- ordered In0.125Al0.875N (space group Cm, #8), silver-for-indium substitution, an ordered alloy: r2SCAN with HSE06 band edges (remark: less sure for a partly filled d or f shell; the host's gap may be too narrow) transition level above valence band (+1/0) 1.31 eV, transition level below conduction band (+1/0) 3.22 eV